According to PET-OMat-S (machine-learned potential), TiNbSi2 in Pmc21 has an energy of formation of -0.69 eV/atom.